First-principles data

[Stillinger-Weber (force field)] ordered Hg₀.₅Zn₀.₅Se [#160]: average volume per atom = 25.3 Å³/atom
[HSE06+D3(BJ)] Se4 Ta1 Te2 Zr2 [#156]: calculated band gap = 0.00 eV
[DFT (r2SCAN)] zirconium tungsten oxide Zr₃WO₈ [#1]: average volume per atom = 11.4 Å³/atom
[HSEsol] In4HgSeTe2 [P2/m]: calculated band gap = 0.00 eV
[r²SCAN+rVV10] Co-Cu-Pt compound CoCuPt₈ [#65]: calculated band gap = 0.00 eV
[SevenNet-0 (machine-learned potential)] Mg-Ag-Zn compound MgAgZn₂ [#123]: average volume per atom = 16.7 Å³/atom
[DFT (PBEsol)] Pb4MgTeSe4 [I4/m]: enthalpy of formation = -0.60 eV atom⁻¹
[DFT (r2SCAN)] Zr-Pt-Ga compound ZrPtGa [#194]: enthalpy of formation = -1.00 eV atom⁻¹